Calculated properties

Mg4NbBiN6 in Cm was studied in PBEsol, where its elastic Debye temperature equals 448.1 K.
Within B3LYP, cadmium metaborate (CdB2O4) in Cccm is found to have an elastic Debye temperature of 485.0 K.
Mg4SnS3Se2 in Imm2 was studied in PBEsol, where its elastic Debye temperature equals 389.9 K and its hole mass (harmonic mean over directions) equals 0.258 m_e.
Within PBEsol, CsLiZnTe2 in I-4m2 is found to have an elastic Debye temperature of 181.3 K.
YGaAl2N4 in P-42m was studied in PBEsol, where its elastic Debye temperature equals 521.9 K.
Within PBEsol, Rb2Mg2SbBi in P4mm is found to have an elastic Debye temperature of 174.7 K.
Within SevenNet-l3i5 (machine-learned potential), Na2HOBr in P2_1/m is found to have an elastic Debye temperature of 237.7 K.
Within MACE-MPA-0 (machine-learned potential), Cu2FeBr4 in I-42m is found to have an elastic Debye temperature of 158.9 K.
Within PBEsol, zinc germanium nitride (ZnGeN2) in I-42d is found to have an elastic Debye temperature of 591.0 K.
Within PBEsol, LiBSiS4 in I-4 is found to have an elastic Debye temperature of 418.7 K.
Ba2SrSc in P4mm was studied in optB88-vdW, where its elastic Debye temperature equals 143.7 K.
Sc6YGaO12 in R-3 was studied in PBEsol, where its elastic Debye temperature equals 607.5 K.